Calculated properties

Co21Ga2B6 (Fm-3m), Ir_{Co} (next to 2 B), 1 of 21 replaced | optB88-vdW | N(E) within ~0.4 eV of E_F: 1.232 states/eV per atom | spin polarization ratio near the Fermi energy: -25.57 % | maximum atom-resolved spin moment: 1.215 μB
Ir2Pt (P-3m1), Pd_{Pt}, 1 of 9 replaced | PBEsol | N(E) within ~0.4 eV of E_F: 1.157 states/eV per atom
Ni3In7 (Im-3m) | optB88-vdW | N(E) within ~0.4 eV of E_F: 0.295 states/eV per atom
cubic perovskite BaNbO3 (Pm-3m) | optB86b-vdW (remark: doubtful) | N(E) within ~0.4 eV of E_F: 0.292 states/eV per atom
Sc6ZnCd4Si (Amm2) | HSE06 | N(E) within ~0.4 eV of E_F: 0.531 states/eV per atom | formation energy referenced to the Cmmm phases of Sc6Zn5Si and Sc6Cd5Si: 16.88 meV atom⁻¹
Hf3TiSe6Te2 (P2/m), neutral Ti_{Te}, 24-atom simulation cell | vdW-DF-cx | N(E) within ~0.4 eV of E_F: 0.537 states/eV per atom
TiRh2Si (I4/mmm), neutral V_{Ti}, 32-atom simulation cell | r2SCAN | N(E) within ~0.4 eV of E_F: 0.344 states/eV per atom
HfSc5Rh4In6 (Amm2) | r2SCAN | N(E) within ~0.4 eV of E_F: 0.558 states/eV per atom
Y4Bi3 (I-43d) | LAK | N(E) within ~0.4 eV of E_F: 0.910 states/eV per atom
D88 pentatitanium trisilicide, Nb_{Ti} (15-fold site), 5% Nb-doped | MVS | N(E) within ~0.4 eV of E_F: 0.668 states/eV per atom
HfZr2Ti4N7 (R3m), Pb_{Ti} (site 1 of 4), 25% Pb-doped | LDA | N(E) within ~0.4 eV of E_F: 0.286 states/eV per atom
Ir4Co3Ru2 (Imm2) | r2SCAN | N(E) within ~0.4 eV of E_F: 1.119 states/eV per atom
Hf2NbS3Te3 (P3m1), neutral V_{Te} (site 3 of 3), 36-atom simulation cell | HSE06+D3(BJ) | N(E) within ~0.4 eV of E_F: 0.395 states/eV per atom
MnFeGe (Cmcm) | PBEsol | N(E) within ~0.4 eV of E_F: 0.878 states/eV per atom | spin polarization ratio near the Fermi energy: -0.24 % | maximum atom-resolved spin moment: 2.260 μB
NbSn4S6Se4 (P3m1), P substituting for Se (site 3 of 4), 1 in 12 | rVV10 | N(E) within ~0.4 eV of E_F: 0.321 states/eV per atom
Mg3ZnLa4Sn4 (C2/m) | PBEsol (remark: doubtful: it relaxed to a cell whose proportions differ from the given one's by over 8%) | N(E) within ~0.4 eV of E_F: 0.542 states/eV per atom | shear modulus (VRH average): 34.06 GPa | Hill Young's modulus E_H: 84.89 GPa | highest Gamma-point phonon wavenumber of the calculated cell: 254.4 cm⁻¹ | formation energy referenced to the I4/mmm phases of MgLaSn and ZnLaSn: 4.542 meV atom⁻¹ | ν_H: 0.246
ZrTiSn2S8 (P2/m), Br substituting for S (next to 2 Sn and 1 Ti), 1 in 16 | HSE06+D3(BJ) | N(E) within ~0.4 eV of E_F: 0.112 states/eV per atom
Ti2Mo6CN3 (C2), neutral V_{Mo} (next to 3 N), 36-atom simulation cell | r2SCAN+SOC | N(E) within ~0.4 eV of E_F: 0.491 states/eV per atom
MoMnFeGa (F-43m) | HSE06 | N(E) within ~0.4 eV of E_F: 0.135 states/eV per atom
TaW2Mo (P4/mmm), Hf_{Ta}, 1 of 8 replaced | r2SCAN | N(E) within ~0.4 eV of E_F: 0.418 states/eV per atom
HfWSi (Pnma) | r2SCAN+SOC | N(E) within ~0.4 eV of E_F: 0.354 states/eV per atom
Hf2Ta2GaSi (C2) | HISS | N(E) within ~0.4 eV of E_F: 0.369 states/eV per atom
IrCu6 (P-1) | PBEsol | N(E) within ~0.4 eV of E_F: 0.508 states/eV per atom
rhombohedral antimony, Ni_{Sb}, 1 of 32 replaced | AM05 | N(E) within ~0.4 eV of E_F: 0.348 states/eV per atom
Y8As4PSe3 (R-3m), neutral As-on-Se antisite, 32-atom cell | PBEsol | N(E) within ~0.4 eV of E_F: 0.254 states/eV per atom
Ti2AlN (P6_3/mmc), Mg_{Al}, 1 of 8 replaced | r2SCAN | N(E) within ~0.4 eV of E_F: 0.442 states/eV per atom
Fe5Si (P-3m1), Al_{Si}, 1 of 6 replaced | PBEsol (remark: doubtful: the average over energy may be far from the value at the Fermi level itself, and can even change the other way) | N(E) within ~0.4 eV of E_F: 0.890 states/eV per atom | spin polarization ratio near the Fermi energy: 1.28 %
Ca2Pt4ZnSn3 (C222), Al substituting for Sn (4-fold site), 1 in 9 | PBEsol | N(E) within ~0.4 eV of E_F: 0.492 states/eV per atom
CV2 (P-3m1), Ir_{V}, 1 of 18 replaced | r2SCAN+SOC | N(E) within ~0.4 eV of E_F: 0.527 states/eV per atom
ZrPdIn2 (P4/mmm), neutral In_{Pd}, 32-atom simulation cell | r2SCAN | N(E) within ~0.4 eV of E_F: 0.380 states/eV per atom
Mg2La3In (C2/m), Cd_{In}, 1 of 4 replaced | HISS | N(E) within ~0.4 eV of E_F: 0.807 states/eV per atom
Hf2Pt9Bi (P4/mmm) | HSE06 | N(E) within ~0.4 eV of E_F: 0.278 states/eV per atom